Calculated properties

crystal & case & theory & remark & result \\
\hline
melt-quenched amorphous InGaZnO4 (quench rate 270 K/ps) & O vacancy (charge +1; the missing O was bonded to 1 In and 2 Ga; nearest metals Ga at 1.5 Å, Ga at 1.7 Å, In at 2.4 Å, In at 3.4 Å and In at 3.7 Å) & HSE06 on r2SCAN geometries & not checked against measurements; a learned potential made the glass; this form is never the stable one in HSE06 & standard deviation of the full EPR spectrum due to In, Ga and H hyperfine splittings 60.0 mT; standard deviation of the complete electron paramagnetic resonance line shape from hyperfine coupling to all indium, gallium and hydrogen nuclei but the single largest contributor 31.2 mT; PR_spin (fraction of cell, ≈170 atoms) 0.046 \\
amorphous oxide with a metal composition of In:Ga:Zn = 1:3:2 & O vacancy (charge +1; the missing O was bonded to 3 In and 1 Ga; nearest metals Ga at 1.8 Å, In at 2.4 Å, In at 2.5 Å, In at 2.6 Å and Zn at 3.0 Å) & HSE06 on r2SCAN geometries & not checked against measurements; a learned potential made the glass; this form is never the stable one in HSE06 & standard deviation of the full EPR spectrum due to In, Ga and H hyperfine splittings 85.6 mT; standard deviation of the complete electron paramagnetic resonance line shape from hyperfine coupling to all indium, gallium and hydrogen nuclei but the single largest contributor 33.3 mT; PR_spin (fraction of cell, ≈170 atoms) 0.038 \\
amorphous Ga-Zn oxide (Ga:Zn = 1:2) & interstitial H (charge 0; as H on metal; nearest metals Zn at 1.8 Å, Zn at 2.3 Å, Zn at 2.4 Å, Ga at 2.7 Å and Ga at 2.8 Å) & r2SCAN & not checked against measurements; a learned potential made the glass; the structure isn't a minimum in HSE06; this form is never the stable one in HSE06 & standard deviation of the full EPR spectrum due to In, Ga and H hyperfine splittings 18.0 mT; standard deviation of the complete electron paramagnetic resonance line shape from hyperfine coupling to all indium, gallium and hydrogen nuclei but the single largest contributor 1.8 mT; PR_spin (fraction of cell, ≈160 atoms) 0.030 \\
amorphous ternary oxide containing gallium and zinc in a mole ratio of 1 to 1 & O vacancy holding one H (charge 0; as H on metal; the missing O was bonded to 2 Ga and 2 Zn; nearest metals Zn at 1.9 Å, Zn at 2.0 Å, Ga at 2.4 Å, Ga at 2.4 Å and Zn at 3.1 Å) & r2SCAN & not checked against measurements; a learned potential made the glass; this form is never the stable one in HSE06 & standard deviation of the full EPR spectrum due to In, Ga and H hyperfine splittings 75.2 mT; standard deviation of the complete electron paramagnetic resonance line shape from hyperfine coupling to all indium, gallium and hydrogen nuclei but the single largest contributor 3.8 mT; PR_spin (fraction of cell, ≈160 atoms) 0.042 \\
amorphous ternary oxide containing indium and gallium in a mole ratio of 1 to 2 & O vacancy (charge +1; the missing O was bonded to 3 Ga; nearest metals Ga at 1.8 Å, Ga at 2.3 Å, Ga at 2.7 Å, Ga at 2.9 Å and Ga at 3.0 Å) & LAK on r2SCAN geometries & not checked against measurements; a learned potential made the glass; it may ionize in a larger cell; this form is never the stable one in HSE06 & standard deviation of the full EPR spectrum due to In, Ga and H hyperfine splittings 137.2 mT; standard deviation of the complete electron paramagnetic resonance line shape from hyperfine coupling to all indium, gallium and hydrogen nuclei but the single largest contributor 21.2 mT; PR_spin (fraction of cell, ≈180 atoms) 0.026 \\
amorphous oxide with a metal composition of In:Ga:Zn = 2:1:2 & O vacancy holding one H (charge 0; as H on metal; the missing O was bonded to 3 In and 1 Ga; nearest metals Ga at 1.8 Å, In at 2.4 Å, In at 2.5 Å, In at 2.6 Å and Ga at 3.4 Å) & LAK on r2SCAN geometries & not checked against measurements; a learned potential made the glass; it may ionize in a larger cell; this form is never the stable one in HSE06 & standard deviation of the full EPR spectrum due to In, Ga and H hyperfine splittings 156.3 mT; standard deviation of the complete electron paramagnetic resonance line shape from hyperfine coupling to all indium, gallium and hydrogen nuclei but the single largest contributor 19.0 mT; PR_spin (fraction of cell, ≈160 atoms) 0.023 \\
amorphous In-Ga oxide (In:Ga = 1:5) & O vacancy holding one H (charge 0; as H on metal; the missing O was bonded to 3 Ga; nearest metals Ga at 1.8 Å, Ga at 1.9 Å, Ga at 2.2 Å, Ga at 3.3 Å and In at 3.9 Å) & r2SCAN & not checked against measurements; a learned potential made the glass; the structure isn't a minimum in HSE06; this form is never the stable one in HSE06 & standard deviation of the full EPR spectrum due to In, Ga and H hyperfine splittings 561.5 mT; standard deviation of the complete electron paramagnetic resonance line shape from hyperfine coupling to all indium, gallium and hydrogen nuclei but the single largest contributor 14.7 mT; PR_spin (fraction of cell, ≈180 atoms) 0.031 \\
amorphous oxide with a metal composition of In:Ga:Zn = 3:1:2 & O vacancy holding one H (charge 0; as H on metal; the missing O was bonded to 3 In; nearest metals In at 2.0 Å, In at 2.2 Å, In at 2.4 Å, Zn at 3.4 Å and Zn at 3.5 Å) & LAK on r2SCAN geometries & not checked against measurements; a learned potential made the glass; it may ionize in a larger cell; this form is never the stable one in HSE06 & standard deviation of the full EPR spectrum due to In, Ga and H hyperfine splittings 768.5 mT; standard deviation of the complete electron paramagnetic resonance line shape from hyperfine coupling to all indium, gallium and hydrogen nuclei but the single largest contributor 83.7 mT; PR_spin (fraction of cell, ≈170 atoms) 0.028 \\